Calculated properties

Within GGA-PBEsol, a (0001)-oriented film of Co2Si3 (cobalt silicide) (~9 Å thick) is found to have a cell length a of 3.806 Å, a mean nearest-neighbour (NN) spacing of 2.289 Å and a geometric thickness (center to center of the outermost atoms) of 7.874 Å.
A P-for-N substitution (P_N) in Ta5MoN6 (tantalum molybdenum nitride) (space group P-6, no. 174) (16.7% P doping) was studied in r²SCAN, where its cell length a equals 5.385 Å, its c-axis length equals 5.902 Å, its average bond length at the dopant site (5 nearest neighbors) equals 2.380 Å and its ΔV_atom/V_atom equals 8.790 %.
Within r²SCAN, Y2Rh3Au (space group R-3m) is found to have a cell length a of 5.390 Å and a c-axis length of 13.06 Å.
Within HSE, Cs2Li3Br5 (cesium lithium bromide) (space group C2/m, no. 12) is found to have a cell length a of 15.78 Å, a b-axis length of 4.394 Å, a c-axis length of 10.15 Å, a density of 3.568 g/cc, a mean nearest-neighbour (NN) spacing of 2.758 Å and a conventional unit cell angle β of 114.9 degrees.
A Fe-for-Ir substitution (Fe_Ir) (site 5 of 5) in Nb-Ir compound Nb5Ir7 (space group Pmm2, no. 25) (1/14 substitution) was studied in r²SCAN, where its cell length a equals 2.827 Å, its b-axis length equals 13.69 Å, its c-axis length equals 4.819 Å, its average bond length at the dopant site (12 nearest neighbors) equals 2.789 Å and its ΔV_atom/V_atom equals -0.253 %.
W substituting for Al in Ti4AlN3 (space group P63/mmc) (25% W) was studied in r²SCAN, where its cell length a equals 2.975 Å, its c-axis length equals 23.53 Å, its average bond length at the dopant site (12 nearest neighbors) equals 2.966 Å and its ΔV_atom/V_atom equals 0.036 %.
A Zr-for-Sr substitution (Zr_Sr) (14-fold site) in Sr5As3 (strontium arsenide) (space group P63/mcm, no. 193) (1/30 substitution) was studied in r²SCAN, where its cell length a equals 8.949 Å, its c-axis length equals 7.295 Å, its average bond length at the dopant site (14 nearest neighbors) equals 3.432 Å and its ΔV_atom/V_atom equals -1.373 %.
Within r²SCAN, a Ga-for-Tl substitution (Ga_Tl) in Pt2Tl2O7 pyrochlore (1/8 substitution) is found to have a cell length a of 10.14 Å, an average bond length at the dopant site (8 nearest neighbors) of 2.298 Å and a ΔV_atom/V_atom of -1.432 %.
Bi substituting for Sn (4-fold site) in Sr2Zn4GaSn3 (space group P-4m2) (1 in 12) was studied in r²SCAN, where its cell length a equals 4.543 Å, its c-axis length equals 11.35 Å, its average bond length at the dopant site (4 nearest neighbors) equals 2.802 Å and its ΔV_atom/V_atom equals 1.000 %.
the Sr-Ir-In compound SrIr4In6 (space group I-42m, no. 121) was studied in r²SCAN, where its cell length a equals 6.987 Å, its c-axis length equals 9.995 Å, its density equals 10.52 g/cc, its mean nearest-neighbour (NN) spacing equals 2.702 Å and its shortest interatomic distance equals 2.609 Å.
A Mg-for-Sr substitution (Mg_Sr) in Sr2SnO4 (strontium tin oxide) (space group P42/ncm, no. 138) (1/8 substitution) was studied in GGA-PBEsol, where its cell length a equals 5.740 Å, its c-axis length equals 12.28 Å, its average bond length at the dopant site (7 nearest neighbors) equals 2.506 Å and its ΔV_atom/V_atom equals -2.320 %.
An O-for-N substitution (O_N) (site 1 of 2) in BaCuN (barium copper nitride) (space group P-1, no. 2) (1/12 substitution) was studied in r²SCAN, where its cell length a equals 5.550 Å, its b-axis length equals 7.705 Å, its c-axis length equals 9.517 Å, its average bond length at the dopant site (2 nearest neighbors) equals 1.873 Å and its ΔV_atom/V_atom equals -0.441 %.